Computed values

| crystal | space group | method | volume [Å³/atom] |
|---|---|---|---|
| orthorhombic thallium cobalt iron fluoride (Tl2CoFeF7) | Imma | PBE+U | 16.2 |